Calculated properties

DFT-HSE06 predicts that the (100) surface of RuSiY in P4/nmm (film 18.7 angstroms in thickness) (remark: doubtful: it includes the strain energy of another functional's geometry) has a surface energy of 1.88 J/m².

EAM (force field) predicts that the (10-11) surface of Cu5Al2 in R-3m (11.5 Å film) (remark: doubtful: the cells may differ in a second way, such as a distortion that only some of them made, so their differences needn't come from the stated change) has a surface energy of 1.42 J/m².

DFT-HSE06 gives the (100) surface of Rh8W in I4/mmm (film 8.1 angstroms in thickness) (remark: doubtful: it includes the strain energy of another functional's geometry) a surface energy of 2.68 J/m².

DFT-r2SCAN gives the (11-20) surface of Cd2STe in R3m (4.4 Å film) a surface energy of 0.24 J/m².